Computed values

Task: estimate the r2SCAN+rVV10 result for SiH3(NMe2) adsorbed on hydroxylated monoclinic HfO2(001), with 7.6 bridging OH per nm² (molecular adsorbate, areal density 0.95 nm⁻²) (remark: not checked against measurements; partly dissociated, with a bond stretched by over 18%).
Answer: E_ads (negative for stable adsorption) -1.01 eV